1. amorphous HfO2 film surface with an areal OH density of 6.7/nm², Hf(NO3)4 adsorbed on a full inhibitor layer of bis(dimethylamino)dimethylsilane (bound by SiMe2(NMe2)2 + H* → SiC4H12N* + C2H7N; 1.7 per nm²), 1.19 nm² cell: transition-state theory on optB88-vdW//r2SCAN+rVV10 (remark: not checked against measurements; one patch of a glass that a learned potential made; with estimated vibrations) Arrhenius parameter Ea of molecular desorption at 250 °C 0.69 eV, log10 of the first-order rate constant for molecular desorption in s⁻¹ at 150 °C 9.5, log10 of the first-order rate constant for molecular desorption in s⁻¹ at 250 °C 11.0, log10 of the first-order rate constant for molecular desorption in s⁻¹ at 350 °C 12.1
2. clean (110) surface of tungsten, reaction Hf(MeCp)2Me2 → Hf(MeCp)Me2* + MeCp* (Hf(MeCp)2Me2 = dimethylbis(methylcyclopentadienyl)hafnium) at a full inhibitor layer of butanethiol (bound by BuSH → C4H9S* + ½ H2; 6.1 per nm²), less one molecule per cell,, 1.48 nm² cell: rev-vdW-DF2//r2SCAN+rVV10 (remark: not checked against measurements; from a constrained structure, not a true saddle; the inhibitors move aside, over an unknown barrier; the reference layer relaxed to a lower form) ΔETS (vs. separated reactants) 6.23 eV, surface reaction barrier starting from the adsorbed state 6.81 eV
3. TiN(111), with a full layer of O in the places of the next N, and H on one O in three, carrying the product of O-H* + Mo(MeCp)(CO)2(NO) → O-Mo(CO)2(NO)* + MeCpH, H2 adsorbed, 0.93 nm² cell: transition-state theory on rev-vdW-DF2//r2SCAN+rVV10 (remark: not checked against measurements) Arrhenius parameter Ea of molecular desorption at 250 °C 0.02 eV, log10 of the first-order rate constant for molecular desorption in s⁻¹ at 150 °C 12.7, log10 of the first-order rate constant for molecular desorption in s⁻¹ at 250 °C 12.8, log10 of the first-order rate constant for molecular desorption in s⁻¹ at 350 °C 12.8, log10 of the first-order rate constant for molecular desorption in s⁻¹ at 450 °C 12.8
4. bare Ru(0001), reaction [C4H6O2]H* + RuO4 → [C4H6O2]ORuO2(OH)* at a full inhibitor layer of butanoic acid (bound by nPrCOOH → C4H7O2* + ½ H2; 6.3 per nm²), 1.57 nm² cell: optB88-vdW//r2SCAN+rVV10 (remark: not checked against measurements; an unconfirmed saddle) ΔETS (vs. separated reactants) 0.54 eV
5. clean (111) surface of copper, reaction Al(iBu)3 → C12H26Al* + H* (by C-H scission; Al(iBu)3 = triisobutylaluminium) at a full inhibitor layer of aniline (bound by aniline → C6H6N* + ½ H2; 5.4 per nm²), 1.48 nm² cell, gas at 10 Pa: transition-state theory on optB88-vdW//r2SCAN+rVV10 (remark: not checked against measurements; a surface atom is drawn up, over an unknown barrier; an unconfirmed saddle; assumes that the H is carried off; other bonds change too; with estimated vibrations) lg(r_net / s⁻¹) per site, competing pathways excluded, T = 150 °C -13.1, lg(r_net / s⁻¹) per site, competing pathways excluded, T = 250 °C -11.0, lg(r_net / s⁻¹) per site, competing pathways excluded, T = 350 °C -9.6
6. amorphous SiO2 film surface with an areal OH density of 4.1/nm², reaction O-[C3H9Si]* + Mo(MeCp)(CO)2(NO) → O-Mo(CO)2(NO)* + [C3H9Si]MeCp (Mo(MeCp)(CO)2(NO) = dicarbonyl(methylcyclopentadienyl)(nitrosyl)molybdenum) at a full inhibitor layer of (dimethylamino)trimethylsilane (bound by SiMe3(NMe2) + H* → SiC3H9* + C2H7N; 2.8 per nm²), less one molecule per cell,, 1.45 nm² cell, gas at 10 Pa: transition-state theory on r2SCAN+rVV10 (remark: not checked against measurements; a higher saddle may lie on the way; an unconfirmed saddle; one patch of a glass that a learned potential made; the slab has a lower form; with estimated vibrations) lg(r_net / s⁻¹) per site, competing pathways excluded, T = 150 °C -36.1, lg(r_net / s⁻¹) per site, competing pathways excluded, T = 250 °C -29.4, lg(r_net / s⁻¹) per site, competing pathways excluded, T = 350 °C -24.9